- the gas-phase protolysis Ta(CH3)2(OH)Cl2 + H2O → Ta(CH3)(OH)2Cl2 + CH4: PBE0-D3(BJ)//ωB97X-D3(BJ) (remark: the same calculation in ωB97M-V missed its lab check on activation energies) enthalpic barrier at 298 K from infinitely separated reactants along the singlet reaction path 25.4 kJ mol⁻¹
- gas-phase conversion of SiFI₃ to SiI₄ via protonolysis by HI with release of HF: CCSD(T)//ωB97X-D3(BJ) (remark: the same calculation in ωB97M-V missed its lab check on activation energies; its basis overbinds saddles with such heavy atoms, so the barrier is probably too low) enthalpic barrier at 298 K from infinitely separated reactants along the singlet reaction path 189.8 kJ mol⁻¹
- the gas-phase silylation SnCl2 + Si2Cl6 → Sn(SiCl3)Cl + SiCl4: ωB97M-V//ωB97X-D3(BJ) (remark: not checked against measurements) enthalpic barrier at 298 K from infinitely separated reactants along the singlet reaction path 120.9 kJ mol⁻¹
- gas-phase ligand-exchange reaction MoO₂(CH₃)Br + Al(CH₃)₃ → MoO₂(CH₃)₂ + Al(CH₃)₂Br: PW6B95-D3(BJ)//ωB97X-D3(BJ) (remark: not checked against measurements; the saddle lies below the separated products; a lower saddle may exist) enthalpic barrier at 298 K from infinitely separated reactants along the singlet reaction path -51.7 kJ mol⁻¹
- gas-phase oxygen transfer NbHCp2 + N2O → NbH(O)Cp2 + N2: ωB97M-V//ωB97X-D3(BJ) (remark: this method missed its lab check on activation energies; a far lower saddle may exist) activation enthalpy ΔH‡ at 298 K for the triplet pathway from isolated reactants -41.5 kJ mol⁻¹
- gas-phase reaction Zr(N(CH₃)₂)4 + Si₂H₆ → ZrH(N(CH₃)₂)3 + CH₃N(CH₃)SiH₂SiH₃: PBE0-D3(BJ)//ωB97X-D3(BJ) (remark: not checked against measurements; the saddle lies below the separated products) enthalpic barrier at 298 K from infinitely separated reactants along the singlet reaction path 8.5 kJ mol⁻¹
- gas-phase reaction Hf(MeCp)2(CH3)2 + SiH(NH2)3 → HfH(MeCp)(CH3)2 + Si(NH2)3(cyclo[C(CH3)CHCHCHCH]), second reactant: a molecular model of a hydride on nitride; surface modeled: silicon nitride: PBE0-D3(BJ)//ωB97X-D3(BJ) (remark: not checked against measurements; the saddle lies below the separated products; another of the model's groups binds in the highest saddle, which may lie too low) enthalpic barrier at 298 K from infinitely separated reactants along the singlet reaction path 147.5 kJ mol⁻¹
- gas-phase conversion of Hf(OH)₂I₂ to Hf(OH)₃I via protonolysis by H₂O with release of HI: ωB97M-V//ωB97X-D3(BJ) (remark: this method missed its lab check on activation energies) enthalpic barrier at 298 K from infinitely separated reactants along the singlet reaction path 19.1 kJ mol⁻¹
- gas-phase silylation MoCp2Cl2 + SiH4 → Mo(SiH3)CpCl2 + CpH: PW6B95-D3(BJ)//ωB97X-D3(BJ) (remark: not checked against measurements; part of the path wasn't followed, so the barrier may be higher) enthalpic barrier at 298 K from infinitely separated reactants along the singlet reaction path 195.5 kJ mol⁻¹
- gas-phase abstraction Ru(EtCp)(dmpd) + F → Ru(CH3C(CH2)CHC(CH2)CH2)(EtCp) + HF, dmpd: 2,4-dimethylpentadienyl: PBE0-D3(BJ)//ωB97X-D3(BJ) (remark: the same calculation in ωB97M-V missed its lab check on activation energies) enthalpy of activation at 298 K (doublet pathway, from separated reactants) -132.4 kJ mol⁻¹
- gas-phase conversion of SnCl₂ to SnBrCl via protonolysis by HBr with release of HCl: r²SCAN-D4//ωB97X-D3(BJ) (remark: the same calculation in ωB97M-V missed its lab check on activation energies; the saddle lies below the separated products) enthalpic barrier at 298 K from infinitely separated reactants along the singlet reaction path -34.7 kJ mol⁻¹
- gas-phase abstraction MoCp2Cl2 + CH3 → MoCp2Cl + CH3Cl: PW6B95-D3(BJ)//ωB97X-D3(BJ) (remark: the same calculation in ωB97M-V missed its lab check on activation energies) enthalpy of activation at 298 K (doublet pathway, from separated reactants) 32.0 kJ mol⁻¹
- the gas-phase protolysis Ir(acac)(CO)2 + HBr → IrBr(CO)2 + Hacac, Hacac: acetylacetone (enol), acac: acetylacetonate: PW6B95-D3(BJ)//ωB97X-D3(BJ) (remark: the same calculation in ωB97M-V missed its lab check on activation energies; the saddle lies below the separated products) enthalpic barrier at 298 K from infinitely separated reactants along the singlet reaction path 61.3 kJ mol⁻¹
- gas-phase ligand-exchange reaction RuOF₄ + BCl₃ → RuOClF₃ + BCl₂F: PBE0-D3(BJ)//ωB97X-D3(BJ) (remark: not checked against measurements; part of the path wasn't followed, so the barrier may be higher) enthalpic barrier at 298 K from infinitely separated reactants along the singlet reaction path 26.1 kJ mol⁻¹
- the gas-phase ligand exchange Pt(CH3)F5 + Al(CH3)3 → Pt(CH3)2F4 + Al(CH3)2F: PBE0-D3(BJ)//ωB97X-D3(BJ) (remark: not checked against measurements; a species has a lower, rearranged form; a lower saddle may exist; strong spin-orbit coupling is left out; a species is a high-lying triplet, not what would really form) activation enthalpy ΔH‡ at 298 K for the triplet pathway from isolated reactants -300.1 kJ mol⁻¹
- the gas-phase abstraction Al(CH3)2Cl + Br → Al(CH2)(CH3)Cl + HBr: r²SCAN-D4//ωB97X-D3(BJ) (remark: the same calculation in ωB97M-V missed its lab check on activation energies; the saddle lies below the separated products) enthalpy of activation at 298 K (doublet pathway, from separated reactants) 5.9 kJ mol⁻¹
- gas-phase ligand-exchange reaction BHBr₂ + SiH₄ → BH₂Br + SiH₃Br: PW6B95-D3(BJ)//ωB97X-D3(BJ) (remark: not checked against measurements) enthalpic barrier at 298 K from infinitely separated reactants along the singlet reaction path 58.2 kJ mol⁻¹